Computed values

AsMnNi in P4/nmm was studied in r2SCAN+rVV10, where its total magnetic moment per atom equals 0.00 Bohr magnetons per atom.
Ta4WReTe2 in P4mm was studied in r2SCAN+rVV10, where its total magnetic moment per atom equals 0.00 Bohr magnetons per atom.
AuBr4K in P21/c was studied in r2SCAN, where its total magnetic moment per atom equals 0.00 Bohr magnetons per atom.
KLaRe2O6 in Pmma was studied in r2SCAN, where its mean atomic volume equals 12.5 Å³ per atom.
CrK2S2 in Cmc21 was studied in PBE, where its highest magnetic moment on any atom equals 3.26 μB, its magnetization equals 0.00 T and its ferromagnetic stabilization energy relative to the lowest competing magnetic order equals -4 meV per magnetic atom.
In3Rb2 in I4/mmm was studied in HSE06, where its calculated bandgap equals 0.49 eV.
Within r2SCAN+rVV10, CsI3Y in P63/mmc is found to have a mean atomic volume of 43.7 Å³ per atom.
AsMnRh in F-43m was studied in PBE, where its density ρ equals 7.81 g/cm3, its energy above the convex hull of competing phases equals 118 meV/atom, its crystal binding energy relative to isolated atoms equals 4.42 eV per atom and its DOS at EF equals 0.53 per eV per atom.
AsRuV in Pnma was studied in PBE, where its density ρ equals 8.60 g/cm3, its energy above the convex hull of competing phases equals 43 meV/atom, its crystal binding energy relative to isolated atoms equals 5.35 eV per atom and its DOS at EF equals 0.67 per eV per atom.
Within r2SCAN+rVV10, HfTa3Te6 in Cm is found to have a ΔEf of -0.50 eV per atom.
Within r2SCAN+rVV10, Pu2C3-type lanthanum sesquicarbide is found to have a density ρ of 6.12 g/cm3, an energy above the convex hull of competing phases of -2 meV/atom, a crystal binding energy relative to isolated atoms of 6.64 eV per atom and a DOS at EF of 0.46 per eV per atom. Experiment gives it a density of 6.07 g/cm³ (Pu2C3 type, X-ray).
Within r2SCAN, AsLiN2 in Pna21 is found to have a mean atomic volume of 10.8 Å³ per atom.
Within PBE, SrMnBi2 in I4/mmm is found to have a density ρ of 7.68 g/cm3, an energy above the convex hull of competing phases of 120 meV/atom, a crystal binding energy relative to isolated atoms of 2.98 eV per atom and a DOS at EF of 0.24 per eV per atom.
Al2SiTi in I4/mmm was studied in r2SCAN, where its density ρ equals 3.64 g/cm3, its energy above the convex hull of competing phases equals 25 meV/atom, its crystal binding energy relative to isolated atoms equals 4.54 eV per atom and its DOS at EF equals 0.45 per eV per atom.
Within HSE06, F6PbZn in R-3 is found to have a bulk modulus calculated with the HSE06 hybrid functional of 18 GPa, a G_HSE06 of 21 GPa and a modulus of elasticity (HSE06) of 45 GPa.
CsCu3Se4Ti in P21/m was studied in r2SCAN, where its mean atomic volume equals 25.0 Å³ per atom.